DFT results

Compound  Functional  Remark  Standard deviation over sites of the Fermi level, counted upwards from the conduction band minimum, at which the ion takes two electrons and parts into a neutral O vacancy and a distant ion (charge +1) [eV]
Cl_O in amorphous In-Ga-Zn-O (In:Ga:Zn = 1:1:4)  hybrid DFT (HSE06)  a learned potential made the glass; not checked against measurements; the sites that gave a value needn't be typical  0.19
F on O's site in amorphous InGaZnO4 of low density (5.24 g/cm³)  HISS  a learned potential made the glass; not checked against measurements  0.22